DFT results

When Si2SnGe (space group Cc) (+2% uniaxial strain along [001]) is calculated with WC, the strain energy is 3.394 meV/atom and the σ (uniaxial, tension positive) is 2.345 GPa.
We ran vdW-DF2 on B2PSb (space group I-42d) and found that its formation enthalpy is 0.1 eV/atom.
We ran r²SCAN on tetragonal K2NaNbO4 (space group I-4, #82) and found that its calculated smallest direct gap is 4.450 eV.
We ran r²SCAN on monoclinic Al3GaN3Sb (space group Cm, #8) and found that its mass per unit volume is 4.137 g/cm^3, its mean nearest-neighbour distance is 1.970 Å, its cell parameter along the b axis is 3.272 Å and its average distance from the Sb site to its 4 nearest neighbors is 2.634 Å.